crystal	system	method	remark	energy barrier for polarization reversal [meV per formula unit]
polar orthorhombic (Pca21) Hf0.5Zr0.5O2 with Y on 12.5% of the cation sites and Nb on 12.5% of the cation sites	stress-free, one quasi-random Hf12Zr12Y4Nb4O64 cell, lowest unconstrained path found for polarization reversal in 32 formula units	HSE06 on r²SCAN+rVV10 geometries	not checked against measurements	13.5